[SevenNet-0+D3(BJ) (machine-learned potential)] InAlO₃ (Cm, no. 8): GH = 54.66 GPa, Hill Young's modulus EH = 139.3 GPa, highest zone-center phonon frequency of the computed cell = 751.3 1/cm, Poisson's ratio (Voigt–Reuss–Hill average) = 0.275, longitudinal sound velocity vl (polycrystalline) = 5.603 km/s, S-wave velocity of the polycrystalline material = 3.123 km/s
[PET-OMat-S (machine-learned potential)] rubidium graphite (RbC₈) (P6/mmm, no. 191): atomic volume = 14 Å3/atom
[GGA-PBE] In₂AlAsSb₂ (P3m1, no. 156): atomic volume = 32 Å3/atom
[SevenNet-l3i5+D3(BJ) (machine-learned potential)] K2SBr3I3 (R3m): formation energy from the elements = -1.0 eV per atom
[r²SCAN] HfTi₃Si₈ (C222, no. 21), germanium substitutional on silicon (next to 5 Si and 5 Ti), 1 of 24 replaced: mean density of states in a window of roughly ±0.4 eV centred on EF = 0.340 states/eV per atom
[r²SCAN] ScInN₂ (Pmm2, no. 25): formation energy from the elements = -1.0 eV per atom
[PET-OMat-S (machine-learned potential)] VWN2 (Imm2): formation energy from the elements = -0.8 eV per atom
[GGA-PBEsol] PbBi, film, in (001) orientation,, t ≈ 13 Å, outermost Pb atoms replaced with Cd: ⟨dNN⟩ = 3.025 angstrom, height difference Δz between the highest and lowest atoms = 9.350 angstrom, substituent–host nearest-neighbor distance in the film = 2.947 angstrom